Calculated properties

We ran DFT-PBEsol on ZrRuNiSi2 (I-4m2) and found that its C33 is 340.0 GPa, its C44 is 97.41 GPa, its orientationally averaged unscreened plasma frequency is 4.581 eV, its unscreened plasma energy in the basal plane is 3.956 eV, its Drude plasma energy ħω_p along the c axis is 5.627 eV and its direction-averaged resistivity scaling figure of merit (ρ$_{0λ}$) is 12.29 10⁻¹⁶ Ω m².
We ran DFT-PBEsol on BaCu$_2$Si$_2$N (No. 139) and found that its C33 is 231.1 GPa, its C44 is 46.07 GPa, its polycrystalline Poisson's ratio ν (Hill average) is 0.297, its v$_L$ (polycrystal) is 5.458 km s⁻¹, its S-wave velocity of the polycrystalline material is 2.932 km s⁻¹ and its Debye temperature from elastic constants is 385.6 K.
We ran DFT-r2SCAN on Ba$_2$Ca$_2$InGa$_3$Al$_4$ (No. 107) and found that its C33 is 38.80 GPa, its C44 is 24.10 GPa, its polycrystalline Poisson's ratio ν (Hill average) is 0.221, its v$_L$ (polycrystal) is 3.975 km s⁻¹, its S-wave velocity of the polycrystalline material is 2.379 km s⁻¹ and its Debye temperature from elastic constants is 263.4 K.
When PtZrSe$_3$Te (No. 156) is calculated with rVV10, the C33 is 38.27 GPa, the C44 is 17.27 GPa and the polycrystalline Poisson's ratio ν (Hill average) is 0.247.